Within r2SCAN0, Al₇NiY₈O₂₄ (P-1) (remark: the magnetic order is undecided) is found to have a maximum local magnetic moment of 0.95 Bohr magnetons and a spontaneous magnetization of 0.03 T.
Within r²SCAN, the (20-21) surface plane of GaFe₃Si₂ (P6/mmm) is found to have a workfunction of 4.58 eV.